{"compound": "ZrTiCuIn", "space_group": "P4mm, No. 99", "method": "MACE-MPA-0 (machine-learned potential)", "C44 [GPa]": 64.44, "Hill-averaged Poisson ratio": 0.326, "aggregate compressional wave velocity V_P [km/s]": 4.485, "aggregate shear-wave velocity V_S [km/s]": 2.281, "Θ_D (elastic) [K]": 289.0}
{"compound": "Nb4B2SnTe", "space_group": "P-6m2, No. 187", "method": "MACE-MPA-0 (machine-learned potential)", "C44 [GPa]": 101.7, "Hill-averaged Poisson ratio": 0.285, "aggregate compressional wave velocity V_P [km/s]": 5.904, "aggregate shear-wave velocity V_S [km/s]": 3.237, "Θ_D (elastic) [K]": 423.3}
{"compound": "RuIrGa2", "space_group": "Fm-3m, No. 225", "method": "DFT-PBEsol", "C44 [GPa]": 104.4, "Hill-averaged Poisson ratio": 0.308, "aggregate compressional wave velocity V_P [km/s]": 5.356, "aggregate shear-wave velocity V_S [km/s]": 2.822, "Θ_D (elastic) [K]": 394.3}
{"compound": "ordered Mg0.2Zn0.8S", "space_group": "I-4, No. 82", "method": "PET-OMAD-S (machine-learned potential)", "C44 [GPa]": 40.79, "Hill-averaged Poisson ratio": 0.321, "aggregate compressional wave velocity V_P [km/s]": 5.427, "aggregate shear-wave velocity V_S [km/s]": 2.787, "Θ_D (elastic) [K]": 343.2}
{"compound": "PbSn2Te3", "space_group": "P-3m1", "method": "PET-OMAD-S (machine-learned potential)", "C44 [GPa]": 42.66, "Hill-averaged Poisson ratio": 0.283, "aggregate compressional wave velocity V_P [km/s]": 3.147, "aggregate shear-wave velocity V_S [km/s]": 1.731, "Θ_D (elastic) [K]": 181.4}
{"compound": "RbTaSe2", "space_group": "P-6m2, No. 187", "method": "PET-OMat-S+D3(BJ) (machine-learned potential)", "C44 [GPa]": 41.22, "Hill-averaged Poisson ratio": 0.239, "aggregate compressional wave velocity V_P [km/s]": 4.004, "aggregate shear-wave velocity V_S [km/s]": 2.345, "Θ_D (elastic) [K]": 272.0}
{"compound": "Mg2ScZn6", "space_group": "P6/mmm", "method": "SevenNet-l3i5 (machine-learned potential)", "C44 [GPa]": 12.19, "Hill-averaged Poisson ratio": 0.364, "aggregate compressional wave velocity V_P [km/s]": 4.090, "aggregate shear-wave velocity V_S [km/s]": 1.889, "Θ_D (elastic) [K]": 244.7}
{"compound": "Sn5Ge4Si", "space_group": "R3m", "method": "MACE-MPA-0 (machine-learned potential)", "C44 [GPa]": 15.13, "Hill-averaged Poisson ratio": 0.350, "calculated Vickers hardness (empirical relation) [GPa]": 2.573, "aggregate compressional wave velocity V_P [km/s]": 3.756, "aggregate shear-wave velocity V_S [km/s]": 1.802, "Θ_D (elastic) [K]": 196.7}
{"compound": "Cs2Rb2BeP2", "space_group": "R-3m, No. 166", "method": "PET-OMAD-S (machine-learned potential)", "C44 [GPa]": 2.27, "Hill-averaged Poisson ratio": 0.372, "aggregate compressional wave velocity V_P [km/s]": 2.551, "aggregate shear-wave velocity V_S [km/s]": 1.153, "Θ_D (elastic) [K]": 116.2}
{"compound": "Zr2Ti2GeSi", "space_group": "P4mm, No. 99", "method": "PET-OMat-S (machine-learned potential)", "C44 [GPa]": 71.35, "Hill-averaged Poisson ratio": 0.310, "aggregate compressional wave velocity V_P [km/s]": 5.785, "aggregate shear-wave velocity V_S [km/s]": 3.034, "Θ_D (elastic) [K]": 385.7}
{"compound": "HfRhBi", "space_group": "F-43m", "method": "DFT-PBEsol", "C44 [GPa]": 54.96, "Hill-averaged Poisson ratio": 0.325, "aggregate compressional wave velocity V_P [km/s]": 4.104, "aggregate shear-wave velocity V_S [km/s]": 2.088, "Θ_D (elastic) [K]": 251.8}
{"compound": "ordered Mg0.75Zn0.25Se", "space_group": "P-43m, No. 215", "method": "DFT-PBEsol", "C44 [GPa]": 24.59, "Hill-averaged Poisson ratio": 0.349, "aggregate compressional wave velocity V_P [km/s]": 4.452, "aggregate shear-wave velocity V_S [km/s]": 2.145, "Θ_D (elastic) [K]": 244.9}